Computed values

Calculations on MoSi2(001) on a GaP(110) substrate with r2SCAN+rVV10 with HSE06 band edges (remark: this method failed a lab check: a barrier's change between two metals on one substrate) yield an electron Schottky barrier of 1.36 eV and a hole Schottky barrier of 0.85 eV.

Calculations on FeB4 on β-Ga2O3(001) with r2SCAN with HSE06 band edges (remark: this method failed its lab check) yield an electron Schottky barrier of 0.20 eV and a hole Schottky barrier of 3.98 eV.

With r2SCAN+rVV10 with HSE06 band edges, we obtain for P-6m2 ZrTe(10-11) on P42/nmc HfO2(100) (remark: this method failed a lab check: a barrier's change between two metals on one substrate) an electron Schottky barrier of 1.42 eV and a hole Schottky barrier of 4.89 eV.

With r2SCAN with hybrid band edges, we obtain for an a-TaYO4 gate dielectric on GaSb (remark: a learned potential made the glass; this method failed its lab check) a conduction band step from GaSb to TaYO4 of 1.841 eV and a valence band step from TaYO4 to GaSb of 3.574 eV.

With r2SCAN+rVV10 with HSE06 band edges, we obtain for MoC(10-10) on an As2Te3(100) substrate (remark: this method failed a lab check: a barrier's change between two metals on one substrate) an electron Schottky barrier of 0.42 eV and a hole Schottky barrier of 0.24 eV.

With r2SCAN with hybrid band edges, we obtain for an a-MgO gate dielectric on SiGe3 (remark: a learned potential made the glass; this method failed its lab check) a conduction band step from SiGe3 to MgO of 1.862 eV and a valence band step from MgO to SiGe3 of 2.981 eV.

Calculations on an a-Sc0.9Ca0.1O1.45 gate dielectric on 4H-SiC with r2SCAN with hybrid band edges (remark: a learned potential made the glass; this method failed a lab check: barrier for electrons) yield a conduction band step from 4H-SiC to Sc0.9Ca0.1O1.45 of 0.616 eV.

With r2SCAN+rVV10 with HSE06 band edges, we obtain for NbB2(11-20) on a BaSrTi2O6(110) [perovskite (100)] substrate (remark: this method failed a lab check: a barrier's change between two metals on one substrate) an electron Schottky barrier of 0.29 eV and a hole Schottky barrier of 3.02 eV.

With r2SCAN+rVV10 with HSE06 band edges, we obtain for the Cd(0001)/fluorite-type BaF2(111) interface an electron Schottky barrier of 3.03 eV.

With r2SCAN+rVV10 with HSE06 band edges, we obtain for single-layer TiS3 contacted by Ti(11-20) (remark: the sheet didn't stay whole; this method failed a lab check: a barrier's change between two contacts, against spectra) an electron Schottky barrier of -0.016 eV and a hole Schottky barrier of 1.131 eV.

Calculations on the Zr3Si2/Si(100) interface, with Se segregation with r2SCAN with HSE06 band edges (remark: this method failed its lab check) yield an electron Schottky barrier of 0.20 eV and a hole Schottky barrier of 0.92 eV.

Calculations on the Mo3Si/Si(110) interface, with Ca segregation with r2SCAN with HSE06 band edges (remark: this method failed its lab check) yield an electron Schottky barrier of 0.39 eV and a hole Schottky barrier of 0.73 eV.

Calculations on the RhGa/β-Ga2O3(001) interface with r2SCAN with HSE06 band edges (remark: this method failed its lab check) yield an electron Schottky barrier of 1.37 eV and a hole Schottky barrier of 2.81 eV.

With r2SCAN with HSE06 band edges, we obtain for the VSn2/InGaP2(001) interface (remark: this method failed its lab check) an electron Schottky barrier of 0.97 eV and a hole Schottky barrier of 0.77 eV.

Calculations on Mo in place of Ni at the interface of NiGe(001) on Ge(001) (1.03×10¹⁴ per cm²) with HSE06 (remark: the Fermi level reaches a band edge; an idealized interface; the same calculation in r2SCAN failed its lab check) yield an electron SBH of 0.66 eV and a barrier height for hole injection from the contact of 0.08 eV.

Calculations on Fd-3m ZrW2(100) on P42/nmc HfO2(100) with r2SCAN+rVV10 with HSE06 band edges (remark: this method failed a lab check: a barrier's change between two metals on one substrate) yield an electron Schottky barrier of 1.98 eV and a hole Schottky barrier of 4.32 eV.